Task: estimate the HSE06 result for F-decorated O vacancy near the interface of amorphous SiO₂ on amorphous InGaZnO₄ (1.2 angstroms inside the InGaZnO₄ (amorphous) from interface 2) (remark: one site in one model; includes a wider rearrangement of the stack; a lower structure may be missing; not checked against measurements).
Answer: binding energy (positive if bound) relative to a free F atom (Fermi level at the VBM of amorphous InGaZnO4) 3.10 eV and binding energy (positive if bound) relative to a free F atom (Fermi level at mid-gap of amorphous InGaZnO4) 4.41 eV